{"formula": "gas-phase reaction InH2Cl → InH + HCl", "xc": "PBE0-D3(BJ)", "remark": "not checked against measurements", "one-step enthalpy of the transition state relative to the reactants at 298 K [kJ/mol]": 170.1, "entropy of activation at 298 K and 1 bar (one step) [J/(mol K)]": 7}
{"formula": "gas-phase reaction Ta(CH3O)5 → Ta(CH3O)3(HCHO) + CH3OH", "xc": "rev-vdW-DF2//PBE0-D3(BJ)", "remark": "the same calculation in ωB97M-V missed its lab check on main-group barriers; the saddle lies below the separated products", "Eyring activation enthalpy at 298 K (single step) [kJ/mol]": 171.4}
{"formula": "the gas-phase silylation SiHCl3 + Si2H6 → SiH3SiHCl2 + SiH3Cl", "xc": "r2SCAN-D4//ωB97X-D3(BJ)", "remark": "not checked against measurements", "ΔH‡(298 K) relative to separated reactants on the singlet surface [kJ/mol]": 228.9}
{"formula": "gas-phase reaction Ru(acac)3 + H2 → RuH(acac)2 + Hacac", "case": "acac: acetylacetonato", "xc": "ωB97M-V//PBE0-D3(BJ)", "remark": "not checked against measurements; oxidative addition wasn't searched", "one-step barrier height in enthalpy at 298 K with respect to the free reactants [kJ/mol]": 110.5, "ΔG^‡ at 298 K, 1 bar for one step, referenced to isolated reactants [kJ/mol]": 142, "ΔG^‡ at 500 K, 1 bar for one step, referenced to isolated reactants [kJ/mol]": 165, "ΔG^‡ at 700 K, 1 bar for one step, referenced to isolated reactants [kJ/mol]": 190}